Relaxed structures from a DFT study of the reaction Si3H8* → SiH3SiHSiH3* + H* on Si-terminated NbSi2(10-12) precovered with 6.5 Br per nm²

They can include metastable forms and reference structures, such as a clean host or a free molecule. Learned potentials proposed many of the starting structures, and made any amorphous part.

A slab (Br10Nb27Si60), relaxed in rev-vdW-DF2 with the first 45 atoms held:
97
Lattice="14.3393 0 0 -4.658 10.7008 0 0 0 27.5" pbc="T T F"
Si 10.837 1.617 6
Si 6.56 2.243 6.037
Si -0.275 5.184 6
Si 9.787 5.81 6.037
Si 2.952 8.751 6
Si -1.325 9.377 6.037
Si 13.782 0.504 6.487
Si 2.67 4.071 6.487
Si 5.897 7.638 6.487
Nb 8.364 0.541 6.881
Si 4.105 1.081 6.863
Nb 11.592 4.108 6.881
Si 7.332 4.648 6.863
Nb 0.479 7.674 6.881
Si 10.559 8.215 6.863
Nb 0.284 2.986 7.313
Nb 3.511 6.553 7.313
Nb 6.738 10.12 7.313
Nb 1.702 0.082 7.744
Nb 4.929 3.648 7.744
Nb 8.156 7.215 7.744
Si 9.119 3.031 7.763
Si -1.993 6.598 7.763
Si 1.234 10.165 7.763
Si 12.238 1.901 8.138
Si 1.126 5.468 8.138
Si 4.353 9.035 8.138
Si 6.803 2.023 8.588
Si 2.526 2.649 8.626
Si 10.03 5.59 8.588
Si 5.753 6.216 8.626
Si -1.082 9.157 8.588
Si 8.981 9.783 8.626
Si 9.748 0.911 9.076
Si -1.364 4.478 9.076
Si 1.863 8.045 9.076
Nb 4.331 0.947 9.47
Si 0.071 1.487 9.451
Nb 7.558 4.514 9.47
Si 3.298 5.054 9.451
Nb 10.785 8.081 9.47
Si 6.525 8.621 9.451
Nb 10.589 3.393 9.901
Nb -0.523 6.96 9.901
Nb 2.704 10.526 9.901
Nb 12.01 0.495 10.288
Si 5.064 3.417 10.318
Nb 0.896 4.082 10.345
Si 8.327 7.025 10.32
Nb 4.128 7.634 10.296
Si -2.81 10.571 10.347
Si 8.205 2.293 10.694
Si 11.401 5.864 10.678
Si 0.342 9.413 10.717
Si 1.752 6.687 11.122
Si 4.969 10.174 11.133
Si 12.84 3.062 11.208
Si 5.91 5.958 11.171
Si 9.212 9.591 11.176
Si 2.665 2.42 11.27
Si 5.72 1.307 11.74
Si 8.968 4.854 11.71
Si -2.107 8.432 11.708
Nb 0.241 1.373 12.047
Nb 3.552 4.99 11.966
Si -0.845 5.431 12.039
Si 10.4 1.863 12.135
Nb 6.79 8.532 12.112
Si 2.606 8.988 12.122
Nb 3.385 0.181 12.422
Nb 6.563 3.762 12.395
Nb 9.769 7.378 12.427
Nb 7.987 0.795 12.822
Nb 11.165 4.393 12.838
Si 12.155 0.329 12.876
Si 4.458 7.523 12.9
Nb 0.157 7.87 12.868
Si 1.251 4.941 12.979
Si 7.402 6.203 13.028
Si 4.224 2.775 13.099
Si -3.622 9.852 13.089
Si 8.834 3.117 13.503
Si -2.307 6.722 13.535
Si 1.038 10.198 13.484
Si 5.238 10.012 13.767
Si 12.485 2.436 13.921
Si 2.415 6.84 13.952
Br 0.66 2.962 14.357
Br 8.439 8.499 14.509
Br 6.399 5.132 14.889
Br 3.549 1.461 14.958
Br 6.879 0.343 15.329
Br 9.86 4.215 15.299
Br -1.048 7.555 15.336
Br 5.419 9.428 15.981
Br 12.36 1.715 16.113
Br 2.736 6.356 16.151
